[r2SCAN+rVV10] amorphous SiO2 with 4.1 OH per nm², reaction O-[C4H12NSi]* + Hf(MeCp)2Me(OMe) → O-Hf(MeCp)2(OMe)* + [C4H12NSi]Me (Hf(MeCp)2Me(OMe) = methoxo(methyl)bis(methylcyclopentadienyl)hafnium) at a full inhibitor layer of bis(dimethylamino)dimethylsilane (bound by SiMe2(NMe2)2 + H* → SiC4H12N* + C2H7N; 2.1 per nm²), less one molecule per cell,, 1.45 nm² cell (remark: not checked against measurements; one patch of a glass that a learned potential made; the reference layer relaxed to a lower form; the slab has a lower form): reaction energy to the adsorbed products, relative to the separated reactants = -0.06 eV, overall energy change of reaction from isolated reactants to isolated products = -0.27 eV
[DD-PBE0 on HSE06 geometries] HfZrO4 in Pc, Si on Hf's site, polar orthorhombic phase, Hf and Zr in alternate (001) planes, charge -1, spin 1/2, about C1 symmetry, nucleus: Hf with 7 O at 2.11 to 2.26 Å, 3.28 Å from the atom with the most spin (remark: the isotropic part lacks core polarization): ¹⁷⁷Hf Fermi contact hyperfine interaction = 10.8 MHz, ¹⁷⁷Hf dipolar HFC A_dip (A∥ = A_iso + 2A_dip) = 0.85 MHz
[harmonic transition-state theory on rev-vdW-DF2] cyclo[C(CCH)CHCHCHCHCH]* → cyclo[C(CCH)CCHCHCHCH]* + H* on Mo(110) (remark: this method missed its lab check on barriers): 200 °C forward rate constant, log10(k/s⁻¹) = 3.8, 300 °C forward rate constant, log10(k/s⁻¹) = 5.4, 400 °C forward rate constant, log10(k/s⁻¹) = 6.6, log10 of the reverse rate constant in s⁻¹ at 300 °C, per site at unit coverages = 5.9, log₁₀ of the surface reaction probability per collision from the gas phase at 300 °C = 0.0
[PBEsol on rescaled r2SCAN geometries] niobium disilicide (NbSi₂) in P6₂22, freestanding 0.88 nm thick membrane with (0001) surface orientation, made, 4 atomic layers, 300 K, current along [11-20] (remark: not checked against measurements): ballistic conductance per unit width at E − EF = -0.2 eV = 6.11 G₀/nm, ballistic conductance per unit width at E − EF = -0.1 eV = 7.09 G₀/nm, ballistic conductance per unit width at E − EF = +0.1 eV = 6.97 G₀/nm, ballistic conductance per unit width at E − EF = +0.2 eV = 5.99 G₀/nm